{"compound": "ZnInGaO₄", "space_group": "R3m", "system": "point defect Li_Zn, ordered approximant, net defect charge -1 e", "method": "DFT-r2SCAN", "nearest-neighbor Li–O distance [Å]": 1.99, "spring constant for stretching between lithium and the closest oxygen atom [eV/Å²]": 1.4, "2nd to 4th shortest Li–O interatomic distance [Å]": 2.02, "bond-stretching force constant between lithium and each of its 2nd to 4th closest oxygen atoms [eV/Å²]": 1.0, "Li–O distance (5th nearest O atom) [Å]": 2.55, "bond-stretching force constant k between Li and its 5th closest O atom [eV/Å²]": -0.8}
{"compound": "c-In₂O₃", "system": "point defect Liᵢ, defect charge of +1", "method": "DFT-r2SCAN", "distance between Li and its 2 nearest O neighbours [Å]": 1.82, "longitudinal force constant ΦL(Li–O) for the 2 O atoms nearest to Li [eV/Å²]": 4.6, "lithium–oxygen separation for the 3rd to 4th closest neighbouring oxygen atoms [Å]": 2.06, "Li–O stretching force constant for the 3rd to 4th nearest O atoms [eV/Å²]": 0.4, "nearest-neighbor Li–In distance [Å]": 2.54, "spring constant for stretching between lithium and the closest indium atom [eV/Å²]": 3.4}